Calculated properties

| compound | symmetry | case | theory | remark | E_surf [J m-2] | expt. |
|---|---|---|---|---|---|---|
| HfTi2CN2 | I4/mmm, No. 139 | (110) slab, 8.8 Å slab | RPBE | doubtful: it includes the strain energy of another functional's geometry | 1.05 | - |
| L10 VIr | - | (110) slab, 5.8 Å slab | MACE-MPA-0 (machine-learned potential) | - | 2.83 | - |
| MgZnO2 | Pmn21 | (100) surface, 6.5 Å film | GGA-PBEsol | - | 1.24 | - |
| Cu | - | (001) slab, 3.6 Å slab | PET-OMat-S (machine-learned potential) | - | 1.62 | Cu (Fm-3m): mean surface energy 1.72 J/m² (at melting point) |